DFT results

optPBE-vdW gives SnFeMnTa (F-43m, no. 216) a Poisson's ratio (Hill average) of 0.270, a longitudinal speed of sound in a polycrystal of 5.484 km/s, a transverse speed of sound in a polycrystal of 3.077 km/s and an elastic Debye temperature of 417.5 K. DFT-PBEsol gives NbTaCN (Pmm2, no. 25) a Poisson's ratio (Hill average) of 0.247, a longitudinal speed of sound in a polycrystal of 7.144 km/s, a transverse speed of sound in a polycrystal of 4.142 km/s and an elastic Debye temperature of 616.3 K.